Simulation summary

Calculations on a cobalt atom occupying a hafnium lattice site (Co_Hf) in ordered Hf0.5Zr0.5O2 (Pc) (chemically ordered alloy, most stable configuration at every charge state) with HSE06 (remark: the supercell may bias an open shell's anisotropy; not checked against measurements) yield an ε(-2/-3) − E_VBM at ΔV/V = -1.5% (hydrostatic) of 5.554 eV, an ε(-2/-3) − E_VBM at ΔV/V = +1.5% (hydrostatic) of 5.417 eV, a (-2/-3) charge transition level above the VBM at -2% biaxial strain in the (001) plane of 5.501 eV, a (-2/-3) charge transition level above the VBM at +2% biaxial strain in the (001) plane of 5.434 eV, a (-2/-3) charge transition level above the VBM at -1% strain under uniaxial stress along [100] of 5.483 eV and a (-2/-3) charge transition level above the VBM at +1% strain under uniaxial stress along [100] of 5.489 eV.
With LAK on r2SCAN geometries, we obtain for 3C-SiC (F-43m) with Te on 3.12% of the Si sites (1.5×10²¹ cm⁻³) (periodic array of neutral dopants, at the undoped r2SCAN lattice, site symmetry -43m, no spin-orbit coupling) (remark: not checked against measurements; another form is close in energy, and other methods may prefer it) a dopant-induced VB edge shift (host-core reference) of -0.106 eV, an unfolded spectral weight of the valence band maximum of 99 %, a tellurium character of the valence band edge of 0.8 %, an energy shift of the bottom of the conduction band on doping, with the cores of the host atoms lined up of -0.288 eV, a spectral weight PKm(k) of the conduction band edge state of 97 % and a projection of the CBM state onto Te of 13 %.
With rev-vdW-DF2//r2SCAN+rVV10, we obtain for the reaction O-H* + AsH3 → O-AsH2* + H2 on amorphous Si2N2O (1.7 NH2/nm², 3.4 OH/nm², 3.4 NH/nm²) (1.18 nm² surface unit cell) (remark: not checked against measurements; its edge-sharing tetrahedra may be unusually reactive; one patch of a glass that a learned potential made; the slab has a lower form) an energy of the adsorbed products relative to the separated reactants of 0.32 eV, a reaction energy to the fully separated products, referenced to the separated reactants of 0.33 eV, a ΔE_rxn (separated reactants → separated products, surface annealed) of 0.25 eV and a reaction energy for desorption of the gaseous product of 0.01 eV.
Calculations on polar orthorhombic (Pca21) ZrO2 with Y on 6.25% of the cation sites and Nb on 6.25% of the cation sites ((001) film at 0% biaxial strain, one quasi-random Zr28Y2Nb2O64 cell, uniform polarization reversal with oxygen crossing the cation planes, through Pbcm) with LDA (remark: not checked against measurements) yield a switching barrier Eb of 127.2 meV per formula unit, a ΔE between final and initial polarization states, E_final − E_initial, with dopants kept on their original sites of 0.2 meV per formula unit and a Ps = ΔP/2 along the c axis of 66.2 μC/cm2.
With RPBE//rev-vdW-DF2, we obtain for the reaction Mo(N(CH3)2)4* → Mo(CH3NCH2)(N(CH3)2)3* + H* on Mo(321) (remark: the barrier may be far too high, as the path may not begin at the reactant's lowest pose) an activation energy from the adsorbed reactant of 0.57 eV and an ETS relative to the gas-phase reactant of -0.37 eV.
With r2SCAN+rVV10//rev-vdW-DF2, we obtain for the reaction AlHI2* → AlI2* + H* on Al/Ni-terminated NiAl(110) (remark: this method puts whole depositions too far uphill) a reaction energy E_rxn, non-interacting separate adsorbates of -0.15 eV.
Calculations on P on the Al sublattice at the Σ3 (112)[1-10] symmetric tilt GB of Cu3Au-structured Al3Sc (one solute per 1.64 nm² of boundary area) with RPBE (remark: not checked against measurements; the cut leaves faces that lie above the crystal's plain ones) yield a Rice-Wang change in work of separation per solute atom, solute left in its as-cleaved position (negative if embrittling) of -0.48 eV.
With a collision-limit estimate on ωB97M-V//PBE0-D3(BJ) with Lindemann falloff, we obtain for the gas-phase reaction CH3CCC(CH3)O → CH3C(O)CCCH2 + H (remark: not checked against measurements) a common logarithm of an upper bound to k in s⁻¹ at 300 °C, N2 bath gas at 100 Pa of -17.5.
Calculations on SiHI2* dissociation to SiI2* + H* on the NiSi(111) surface exposing both Ni and Si with harmonic transition-state theory on RPBE//rev-vdW-DF2 (remark: the surface itself rearranges; no saddle, as the path falls straight to the products) yield a log10 of the forward rate coefficient in s⁻¹ at 200 °C of 10.7, a log10 of the forward rate coefficient in s⁻¹ at 300 °C of 11.1 and a log10 of the forward rate coefficient in s⁻¹ at 400 °C of 11.4.
Calculations on a rhodium atom occupying a zinc lattice site (Rh_Zn) in IGZO (ZnInGaO4) (R3m) with DD-RSH-CAM (remark: less sure for a partly filled d or f shell; the host's gap may be too wide) yield a (2+/3+) triple donor level above the valence band of 1.40 eV, a (2+/3+) triple donor level below the conduction band of 3.07 eV, a (+/2+) double donor level above the valence band of 1.91 eV, a (+/2+) double donor level below the conduction band of 2.56 eV, a (0/+) donor level above the valence band of 3.83 eV and a (0/+) donor level below the conduction band of 0.63 eV.
With harmonic transition-state theory on RPBE//rev-vdW-DF2, we obtain for the reaction TiF4* + Al* → TiF3* + AlF* on Al-terminated Al3Ti(110) (remark: the saddle is only one stage's, and another may be higher; DFT didn't follow the whole path) a log₁₀(k1/s⁻¹), forward step, per site with θ = 1 for each adsorbed reactant, T = 200 °C of 3.7, a log₁₀(k1/s⁻¹), forward step, per site with θ = 1 for each adsorbed reactant, T = 300 °C of 5.4, a log₁₀(k1/s⁻¹), forward step, per site with θ = 1 for each adsorbed reactant, T = 400 °C of 6.5 and a 300 °C reverse rate constant per site at unit coverages, log10(k/s⁻¹) of 7.5.
Calculations on the reaction Rh(CH3CH(CH2)CH3)Cl2* → RhCl2* + CH3CH(CH2)CH3* on Al/Rh-terminated RhAl(110) with optB88-vdW//rev-vdW-DF2 (remark: this method puts whole depositions too far uphill) yield a reaction energy E_rxn, non-interacting separate adsorbates of -0.14 eV.
With PBEsol ΔSCF on r2SCAN+rVV10 geometries, we obtain for a Hf atom (bonded to 4 Cl, and to 2 F of the surface) of intact adsorbed HfCl4 on AlN(0001) with 3/4 ML of F (1 ML = one per top-layer Al atom) (coverage = 1.00/nm2) (remark: its lab check passed, but had no case like this; the slab has an unscreened polarization field; the slab's own field lowers the top's lines by roughly 0.55 eV against the substrate's; its calibration, in a metal, may not carry over; a bond of the surface opens; less sure for a transition metal in a compound) a binding energy Eb of the hafnium 4f7/2 level with respect to the vacuum level of the surface without adsorbates (calibrated to one measured line) of 23.53 eV.
With HSE06 (partly with r2SCAN force constants) + T-matrix and Boltzmann transport, we obtain for a hafnium atom occupying a boron lattice site (Hf_B) in c-boron monoarsenide (q = +1, Hf relaxed off-site, no electron–phonon scattering) (remark: the same calculation in r2SCAN missed its lab check on dopants that give free carriers; from a small supercell, whose images affect the defect strongly) a concentration of defects at which the phonon thermal conductivity at 300 K falls by 10% of 2.5e+17 per cm³ and a concentration of defects at which the phonon thermal conductivity at 300 K falls by 50% of 2.5e+18 per cm³.
With scalar-relativistic MP2, we obtain for a neutral B atom interacting with a neutral C atom in vacuum (lowest electronic state found, relative to the separated-atom limit) (remark: not checked against measurements) a V(r = 0.05 Å) of 6367.7 eV, a V(r = 0.07 Å) of 4098.9 eV, a V(r = 0.1 Å) of 2491.7 eV, a V(r = 0.125 Å) of 1784.1 eV, a V(r = 0.15 Å) of 1331.3 eV and a V(r = 0.2 Å) of 795.9 eV.
Calculations on the complex formation equilibrium C3H4N2 + [Mn(H2O)6]²⁺ ⇌ [Mn(C3H4N2)(H2O)5]²⁺ + H2O in aqueous medium (ligand, in any protonation state: pyrazole) with r2SCAN-D4/SMD//B3LYP-D4 with 12 explicit outer waters (remark: the same calculation in ωB97M-V/SMD missed its lab check; the method's mean absolute error on like measurements is 1.9 log units) yield a log K for binding at 25 °C of 2.8.
Calculations on a C atom (bonded to N and 3 C) of intact adsorbed tBuNH2 on a-Al2O3 functionalized with OH at 7.2 groups/nm² (coverage = 0.90/nm2) with r2SCAN ΔSCF on r2SCAN+rVV10 geometries (remark: one small patch, and a learned potential made the glass; the surface is metastable, as it has a lower form) yield a binding energy Eb of the carbon 1s level with respect to the vacuum level of the surface without adsorbates (calibrated to one measured line) of 292.03 eV.
With PBE0-D3(BJ) on r2SCAN+rVV10 geometries, we obtain for the reaction P-O + H2 → P-H + H-O of one molecule with one P-O bond in borophosphosilicate glass (Si28B6P4O75, B:P:Si = 3:2:14) (for one 1.58 Å P–O bond chosen for a low-energy transition state, attacked P bonded to 4 O, leaving O bonded to 1 P and 1 Si with a bond angle of 122°) (remark: barely checked against measurements; the glass is a bond-switching model; probably about 0.2 eV too low, to judge by coupled cluster on molecules; the highest of 3 saddles; the H passes by way of another atom; a higher saddle may lie on the way) a TS energy (relative to the isolated molecule and bare glass) of 0.91 eV and a barrier to reaction from the molecule's energetically most favourable state beside the bond of 0.98 eV.
With r2SCAN+rVV10//rev-vdW-DF2, we obtain for the surface reaction SiH2N(CH3)2* → SiHN(CH3)2* + H* on the Si-terminated MnP-type RhSi(011) surface (axes b < a < c) (remark: the same calculation in rev-vdW-DF2 missed its lab check) an activation energy from the adsorbed reactant of 0.52 eV.
Calculations on N on C's site next to interstitial N in 4H-SiC (P63mc) (4H polytype, charge 0, Cs symmetry, local vibrational mode: the 3rd highest of 5) with HSE06 at r2SCAN's lattice yield a harmonic wavenumber ν̃ of 1029 cm-1.
Calculations on the Si–Ge bond-breaking reaction in the etching of SiGe by aqueous HF2⁻ with NH4⁺, modeled by the SiH2(GeH3)-GeH3 cluster (1 M pre-complexed etchant, +3 explicit H2O, associative route) with LC-ωPBE-D3(BJ)/SMD//B3LYP-D4 (remark: this method missed its lab check; rough, as its top isn't a saddle; ωB97M-V's barriers for Ge and SiGe are far above those from measured etch rates) yield a largest free energy barrier at 25 °C measured from the reactants or any preceding minimum of 107.0 kJ mol⁻¹ and a lg(k/s⁻¹) per bond from Eyring theory at 25 °C and c(preassociated etchant) = 1 mol/L of -6.0.
With r2SCAN+rVV10, we obtain for a free-standing HfO2 slab (parent phase: monoclinic P21/c, orientation: (001), cation layers: 6) (adsorbate-free (1 × 2) surface unit cell) (remark: not checked against measurements; the k-mesh can miss a band edge) a VBM depth below the mean vacuum level of the two faces of 8.02 eV, a mean electron affinity of the two faces of 3.37 eV and a calculated band gap (counting any surface states) of 4.65 eV.
With r2SCAN, we obtain for an O atom (bonded to 3 In and 1 Zn at 1.96 to 2.34 Å) in amorphous indium-zinc oxide (1:1 In:Zn) (pristine structure from quench run 4) (remark: such values missed their lab check; a learned potential made the glass) an oxygen-17 quadrupolar coupling C_Q of 2.88 MHz and an EFG asymmetry parameter η of 0.32.
Calculations on an intermediate of the gas-phase protolysis Ru(dmpd)2 + HCl → Ru(dmpd)Cl + Hdmpd (singlet, whose only reacting bonds are the old Ru-C and the new H-C; Hdmpd: 2,4-dimethyl-1,3-pentadiene, dmpd: 2,4-dimethylpentadienyl) with r2SCAN-D4//ωB97X-D3(BJ) (remark: not checked against measurements) yield a H(298 K) − ΣH(free reactants, 298 K) of 28.6 kJ mol⁻¹.